an isolated Au adatom on the clean, Ti-terminated TiN(111) surface was studied in rev-vdW-DF2 (remark: the program warned about an electronic state), where its distance to the nearest Ti atom (at its lowest site) equals 2.66 Å, its height above the clean surface's outermost atom (at its lowest site) equals 2.01 Å, its Bader charge (at its lowest site) equals -0.86 e and its magnitude of its Hirshfeld spin moment (at its lowest site) equals 0.10 μB.
The reaction O-H* + Ru(tmm)(CO)3 → O-Ru(CO)3(tmm·H)* (Ru(tmm)(CO)3 = tricarbonyl(trimethylenemethane)ruthenium) at a full inhibitor layer of bis(dimethylamino)dimethylsilane (bound by SiMe2(NMe2)2 + H* → SiC4H12N* + C2H7N; 1.4 per nm²) on Cu2O(100) with bridging OH at an areal density of 5.6/nm², standing in for copper's native oxide (1.43 nm² cell, gas at 10 Pa) was studied in transition-state theory on optB88-vdW//r2SCAN+rVV10 (remark: not checked against measurements; the product can fall back, so it assumes a further step that takes 1 s; with estimated vibrations), where its log10 of the net rate per site in s⁻¹, ignoring competing reactions (150 °C) equals -15.6, its log10 of the net rate per site in s⁻¹, ignoring competing reactions (250 °C) equals -15.3 and its log10 of the net rate per site in s⁻¹, ignoring competing reactions (350 °C) equals -15.0.
Within transition-state theory on r2SCAN+rVV10, the reaction O-H* + MoF6 → O-MoF5* + HF at a full inhibitor layer of bis(dimethylamino)dimethylsilane (bound by SiMe2(NMe2)2 + H* → SiC4H12N* + C2H7N; 2.1 per nm²) on a-SiO2 with an OH site density of 4.1 sites/nm² (1.45 nm² cell, gas at 10 Pa) (remark: not checked against measurements; one patch of a glass that a learned potential made; the slab has a lower form; with estimated vibrations) is found to have a Arrhenius activation energy of the reaction from the adsorbed state (400 °C) of 1.10 eV, a log10 of the prefactor of the reaction from the adsorbed state in s⁻¹ (400 °C) of 10.9, a log10 of the rate constant of the reaction from the adsorbed state in s⁻¹ (400 °C) of 2.7, a log10 of the reverse rate constant in s⁻¹ (400 °C) of 11.3 and a log10 of the reaction probability per collision (400 °C) of -9.0.
A surface In atom (bonded to 4 O, and to F of the adsorbate; 1.4 Å below the adsorbate-free surface's top heavy atom) beside intact adsorbed SiF4 on InGaZnO4 (amorphous, 6.9 surface OH per nm²) (coverage 0.86 per nm²) was studied in HSE06 ΔSCF on r2SCAN+rVV10 geometries (remark: its lab check passed, but had no case like this; one small patch, and a learned potential made the glass; the surface is metastable, as it has a lower form; a bond of the surface opens), where its core-level In 3d5/2 binding-energy shift (relative to the substrate's own line) equals 1.17 eV.